Simulation summary

According to SCAN+rVV10, monoclinic Al1 As1 Ga2 Se3 (Cm, #8) has a m_e* of 0.12 m0.

According to GGA-PBEsol, tetragonal scandium platinum phosphide Sc2Pt8P (P4/mmm, #123) (external pressure of 3 GPa) has a cell volume per atom of 15.2 Å³ per atom.